DFT results

hexagonal AlCr2B (space group P63/mmc) | DFT (LDA) | N(E) within ~0.2 eV of EF 0.866 states/eV per atom
cubic WBaF6 (space group Fm-3m) | optB88-vdW (remark: doubtful: the average over energy may be far from the value at the Fermi level itself, and can even change the other way) | N(E) within ~0.2 eV of EF 1.942 states/eV per atom
Cu2In2Sn (space group P-3m1) | rSCAN | N(E) within ~0.2 eV of EF 0.311 states/eV per atom
hexagonal PdYAs (space group P63mc) | DFT (LDA) | N(E) within ~0.2 eV of EF 0.167 states/eV per atom
tetragonal Sn2VTa (space group I4mm), P = 1 GPa | DFT-PBEsol | N(E) within ~0.2 eV of EF 0.840 states/eV per atom | average Fermi velocity 3.169 10⁵ m/s
tetragonal InAu2Y3 (space group P4/mmm), (100)-plane biaxial strain: +2% | DFT-HSE06 | N(E) within ~0.2 eV of EF 0.462 states/eV per atom | E_strain 9.373 meV per atom | average in-plane normal stress (+ tensile, − compressive) 3.013 GPa
hexagonal Ga2PdRuTi2 (space group P-6m2), P = 12 GPa | DFT-r2SCAN | N(E) within ~0.2 eV of EF 0.501 states/eV per atom
V2Pd (space group Fmmm) | SCAN+rVV10 | N(E) within ~0.2 eV of EF 0.967 states/eV per atom | average Fermi velocity 3.346 10⁵ m/s | ΔE relative to P4/nmm 27.50 meV per atom